Calculated properties

We ran r²SCAN+U on Mn1 O8 P2 [C2/c] (calculated at 600 K) and found that its phonon thermal conductivity in the a direction inside one 100 nm grain is 5.1 W m-1 K-1, its lattice contribution to the thermal conductivity along b within one grain of size 100 nm is 3.3 W m-1 K-1 and its κ$_{L}$ along c in a single 100 nm grain is 2.4 W m-1 K-1. We ran DFT (r2SCAN) on BaY2F8 [C2/m] (at 300 K) and found that its phonon thermal conductivity in the a direction inside one 100 nm grain is 2.5 W m-1 K-1, its lattice contribution to the thermal conductivity along b within one grain of size 100 nm is 2.0 W m-1 K-1 and its κ$_{L}$ along c in a single 100 nm grain is 2.8 W m-1 K-1. We ran DFT (r2SCAN) on Cu1 Mg1 P1 [Pnma] (calculated at 300 K) and found that its phonon thermal conductivity in the a direction inside one 100 nm grain is 1.9 W m-1 K-1, its lattice contribution to the thermal conductivity along b within one grain of size 100 nm is 2.0 W m-1 K-1 and its κ$_{L}$ along c in a single 100 nm grain is 1.8 W m-1 K-1. We ran DFT (r2SCAN) on Cd1 S1 Se1 Zn1 [R3m] (calculated at 300 K) and found that its phonon thermal conductivity in the a direction inside one 100 nm grain is 3.0 W m-1 K-1, its lattice contribution to the thermal conductivity along b within one grain of size 100 nm is 3.0 W m-1 K-1 and its κ$_{L}$ along c in a single 100 nm grain is 2.5 W m-1 K-1.